DFT results

zincblende gallium(III) phosphide, (Te_{P} + Vac_{Ga}) complex, charge +1, spin 3/2, about C3v symmetry, nucleus: P with 3 Ga at 2.35 to 2.37 Å, with the most spin, mean of 3 alike / PBEsol on HSE06 geometries (remark: the ground state is unsure; not a gapped ground state in this method) / net spin on the atom (in its Voronoi cell) 0.499 electrons
zincblende gallium(III) arsenide (space group F-43m, No. 216), (C_{As} + Vac_{As}) complex, charge +1, spin 1/2, about Cs symmetry, nucleus: Ga with 4 As at 2.45 to 2.48 Å, 4.0 Å from the atom with the most spin, mean of 2 alike / r2SCAN on HSE06 geometries (remark: this charge is never the stable one) / net spin on the atom (in its Voronoi cell) 0.015 electrons
baddeleyite-type hafnium dioxide, (C_{O} + Mg_{Hf}) complex, charge -1, spin 1/2, on the O site with 3 Hf at a mean 2.08 Å, about C1 symmetry, nucleus: Hf with 6 O at 2.08 to 2.31 Å and 1 C at 2.21 Å, 2.21 Å from the atom with the most spin / hybrid DFT (HSE06) (remark: this charge is never the stable one) / net spin on the atom (in its Voronoi cell) 0.016 electrons / net s spin on the atom (in its PAW sphere) 0.001 electrons / net d spin on the atom (in its PAW sphere) 0.010 electrons
hafnium zirconate (HfZrO4) (space group Pc, No. 7), Ag_{Hf}, polar orthorhombic phase, Hf and Zr in alternate (001) planes, charge 0, spin 1/2, about C1 symmetry, nucleus: Zr with 7 O at 2.09 to 2.26 Å, 2.09 Å from the atom with the most spin / DD-PBE0 on HSE06 geometries / net spin on the atom (in its Voronoi cell) -0.005 electrons
α-germanium, (Ga_{Ge} + Vac_{Ge}) complex, at the measured lattice, charge -2, spin 1/2, about Cs symmetry, nucleus: Ga with 3 Ge at 2.43 Å, part of the defect, 3.73 Å from the atom with the most spin / DD-PBE0 on HSE06 geometries (remark: probably depends on the cell's size; sensitive to the k-mesh) / net spin on the atom (in its Voronoi cell) 0.003 electrons
baddeleyite (zirconium oxide), (Ge_{Zr} + Nb_{Zr}) complex, charge 0, spin 1/2, about C1 symmetry, nucleus: Zr with 7 O at 2.05 to 2.28 Å, 3.65 Å from the atom with the most spin / DD-PBE0 on HSE06 geometries (remark: this charge is never the stable one) / net spin on the atom (in its Voronoi cell) 0.012 electrons
4H-carborundum (space group P63mc, No. 186), (Al_{Si} + Ge_{Si}) complex, 4H polytype, charge 0, spin 1/2, on the hexagonal site of Si and the hexagonal site of Si, about C1 symmetry, nucleus: Si with 4 C at 1.88 to 1.89 Å, 7.88 Å from the atom with the most spin / r2SCAN on HSE06 geometries (remark: probably depends on the cell's size) / net spin on the atom (in its Voronoi cell) 0.005 electrons
diamond cubic elemental silicon, (Au_{Si} + Sn_{Si}) complex, charge 0, spin 1/2, about Cs symmetry, nucleus: Si with 4 Si at 2.32 to 2.36 Å, 4.7 Å from the atom with the most spin, mean of 2 alike / r2SCAN on HSE06 geometries / net spin on the atom (in its Voronoi cell) 0.019 electrons
wurtzite aluminium nitride, (Ca_{Al} + Zr_{Al}) complex, charge +1, spin 1/2, about C1 symmetry, nucleus: Ca with 5 N at 2.16 to 2.76 Å, part of the defect, 2.19 Å from the atom with the most spin / PBEsol on HSE06 geometries / net spin on the atom (in its Voronoi cell) 0.046 electrons
corundum (aluminium oxide), (Ca_{Al} + F_{O}) complex, charge +2, spin 1, about C1 symmetry, nucleus: Ca with 1 F at 2.10 Å and 5 O at 2.14 to 2.28 Å, part of the defect, 4.06 Å from the atom with the most spin / PBEsol on HSE06 geometries / net spin on the atom (in its Voronoi cell) 0.027 electrons
ZrSiO4 (space group I41/amd), vacancy of O next to a vacancy of O, charge -3, spin 1/2, about C1 symmetry, nucleus: Si with 3 O at 1.70 to 1.73 Å, 2.75 Å from the atom with the most spin / DD-PBE0 on HSE06 geometries / net spin on the atom (in its Voronoi cell) 0.071 electrons
tetragonal rutile stannic oxide, (Al_{Sn} + In_{Sn}) complex, charge -1, spin 1/2, about Cs symmetry, nucleus: Sn with 6 O at 2.05 to 2.07 Å, 4.83 Å from the atom with the most spin / DD-PBE0 on HSE06 geometries / net spin on the atom (in its Voronoi cell) 0.000 electrons
zincblende SiGe, (Sn_{Ge} + Vac_{Si}) complex, an ordered alloy, charge 0, spin 1, about C3v symmetry, nucleus: Si with 4 Ge at 2.40 Å, 6.09 Å from the atom with the most spin, mean of 6 alike / r2SCAN on HSE06 geometries (remark: the ground state is unsure; probably depends on the cell's size) / net spin on the atom (in its Voronoi cell) 0.014 electrons
hexagonal La2O3 (space group P-3m1), Si on La's site next to a vacancy of La, charge -1, spin 1/2, about C1 symmetry, nucleus: La with 7 O at 2.35 to 2.99 Å, 4.15 Å from the atom with the most spin / DD-PBE0 on HSE06 geometries (remark: this charge is never the stable one) / net spin on the atom (in its Voronoi cell) 0.000 electrons
beta-gallia, (S_{O} + S_{O}) complex, charge +1, spin 1/2, on the O site with 3 Ga at a mean 1.91 Å and the O site with 3 Ga at a mean 1.91 Å, about Ci symmetry, nucleus: Ga with 4 O at 1.83 to 1.86 Å, 4.77 Å from the atom with the most spin, mean of 2 alike / r2SCAN on HSE06 geometries (remark: this charge is never the stable one) / net spin on the atom (in its Voronoi cell) 0.003 electrons
C-type yttrium(III) oxide, Sn_{Y}, charge 0, spin 1/2, on the Y site with 6 O at a mean 2.28 Å, about S6 symmetry, nucleus: Y with 6 O at 2.25 to 2.33 Å, 3.51 Å from the atom with the most spin, mean of 6 alike / DD-PBE0 on HSE06 geometries (remark: this charge is never the stable one) / net spin on the atom (in its Voronoi cell) 0.007 electrons